Sn(100) on NiGe(210); r2SCAN+rVV10; work of separation 1.70 J/m²; work of adhesion (at most twice the metal's surface energy) 1.19 J/m²; contact angle 0 degrees; spacing 1.87 Å
I-42d CuGaSe2(110) on top of Pnma MoO3(100); r2SCAN+rVV10; work of separation 0.42 J/m²; shortest distance across 1.96 Å; interface dipole -1.46 eV